When a surface O atom (bonded to H and Si, and to Ta of the adsorbate; donating an H bond to O; 0.2 Å below the adsorbate-free surface's top heavy atom) beside intact adsorbed TaCl5 on low-cristobalite SiO₂ (101) facet terminated by single silanols at 4.9/nm² (coverage 0.61 per nm²) is calculated with r²SCAN ΔSCF on r²SCAN+rVV10 geometries (remark: its lab check passed, but had no case like this), the BE(O 1s) relative to E_vac of the surface prior to adsorption (single-line experimental calibration) is 539.20 eV, the ΔBE(O 1s) vs. the substrate peak is 1.23 eV, the initial-state component of the O 1s binding energy shift with respect to the substrate line is 1.41 eV and the relaxation contribution to the O 1s chemical shift with respect to the substrate peak is -0.18 eV.
We ran PBEsol ΔSCF on r²SCAN+rVV10 geometries on a surface O atom (bonded to 3 Al, and to Ti of the adsorbate; 0.1 Å below the adsorbate-free surface's top heavy atom; one of 3 alike) beside intact adsorbed Ti(OiPr)4 on Al₂O₃(0001) (α phase, clean surface) (coverage 0.73 per nm²) (remark: its lab check passed, but had no case like this) and found that its BE(O 1s) relative to E_vac of the surface prior to adsorption (single-line experimental calibration) is 535.77 eV and its ΔBE(O 1s) vs. the substrate peak is 0.31 eV.
We ran HSE06 ΔSCF on r²SCAN+rVV10 geometries on a surface O atom (bonded to 3 Hf, and to Ru of the adsorbate; 1.4 Å below the adsorbate-free surface's top heavy atom; one of 2 alike) beside the adsorbed product of the step O-H* + Ru(EtCp)2 → O-Ru(EtCp)* + EtCpH on hydroxylated monoclinic HfO2(-111), with 2.3 terminal OH and 2.3 bridging OH per nm² (coverage 0.76 per nm²) (remark: its lab check passed, but had no case like this; the product may have lower forms) and found that its BE(O 1s) relative to E_vac of the surface prior to adsorption (single-line experimental calibration) is 535.12 eV and its ΔBE(O 1s) vs. the substrate peak is -0.07 eV.